| Formula | Case | Method | Remark | Defect effective U parameter centered on charge state 0 [eV] | Defect effective U parameter centered on charge state -1 [eV] |
|---|---|---|---|---|---|
| interstitial O near the orthorhombic Hf0.5Zr0.5O2(100)/amorphous SiO2 interface | 0.4 Å into the orthorhombic Hf0.5Zr0.5O2 from interface 2, bonded to 1 Hf + 1 Si + 1 Zr at charge +2, bonded to 1 Hf + 1 Si + 1 Zr at charge -2 | r2SCAN meta-GGA | one site in one model; the defect moves or rebonds away from this site; the same calculation in HSE06 missed its lab check | 1.67 | -1.48 |